DFT results

[LDA] rhombohedral Ag₄Pb [R3̄m]: density of states within about 0.2 eV of the Fermi energy = 0.269 states/eV per atom
[TM] orthorhombic YNiLi [Pmma]: density of states within about 0.2 eV of the Fermi energy = 0.757 states/eV per atom
[r²SCAN] tetragonal Rh₅Zn₄Al [P4/mmm]: density of states within about 0.2 eV of the Fermi energy = 0.446 states/eV per atom
[SOGGA] hexagonal Nb₄Ni₃ [P6/mmm], constrained to the Nb₄Au₃ lattice: density of states within about 0.2 eV of the Fermi energy = 1.275 states/eV per atom
[LDA] orthorhombic CaCuO₂ [Cmmm], +1.5% [001] uniaxial strain: density of states within about 0.2 eV of the Fermi energy = 0.270 states/eV per atom
[r²SCAN] tetragonal TaZn₈ [I4/mmm], constrained to the TaAu₈ lattice: density of states within about 0.2 eV of the Fermi energy = 0.306 states/eV per atom
[vdW-DF] tetragonal Ni₆AlTe₂ [I4mm] (remark: doubtful: the average over energy may be far from the value at the Fermi level itself, and can even change the other way): density of states within about 0.2 eV of the Fermi energy = 0.616 states/eV per atom
[LDA] orthorhombic La₂YBiTe₂ [Imm2], -1.2% [001] uniaxial strain: density of states within about 0.2 eV of the Fermi energy = 0.512 states/eV per atom
[GGA-PBEsol] hexagonal FeGa₆Ge₂ [P6̄2m], constrained to the FeAl₆Ge₂ lattice: density of states within about 0.2 eV of the Fermi energy = 0.324 states/eV per atom, Hill-averaged shear modulus GH = 36.59 GPa, E_VRH = 97.86 GPa, c11 = 157.8 GPa, c12 = 99.57 GPa, c13 = 63.23 GPa
[GGA-PBEsol] Ba2IrPtIn4 [Amm2], -1% uniaxial strain along [010] (remark: doubtful): density of states within about 0.2 eV of the Fermi energy = 0.398 states/eV per atom
[TM] tetragonal PbGeTe₆ [P4/mmm], +2.4% equibiaxial strain in (110), other strain components zero: density of states within about 0.2 eV of the Fermi energy = 0.412 states/eV per atom
[HISS] cubic RhPdIn₂ [Fm3̄m]: density of states within about 0.2 eV of the Fermi energy = 0.367 states/eV per atom, mean Fermi speed = 9.498 10⁵ m/s, Hill-averaged shear modulus GH = 29.70 GPa, E_VRH = 83.85 GPa, relative energy E_rel vs. the P4/mmm (form 1) polymorph = 13.58 meV/atom, Poisson's ratio (Hill) = 0.412
[SOGGA] orthorhombic SrLi₂Ni [Cmcm]: density of states within about 0.2 eV of the Fermi energy = 0.430 states/eV per atom
[rev-vdW-DF2] tetragonal ordered Y₂Sn₀.₅Si₀.₅S [I4̄m2]: density of states within about 0.2 eV of the Fermi energy = 0.235 states/eV per atom
[SCAN+rVV10] tetragonal Y₄Au₃Zn [P4/mmm], -3% (001) biaxial strain: density of states within about 0.2 eV of the Fermi energy = 0.541 states/eV per atom
[GGA-PBEsol] monoclinic Sr₂Ru₂CP₂ [C2/m]: density of states within about 0.2 eV of the Fermi energy = 0.498 states/eV per atom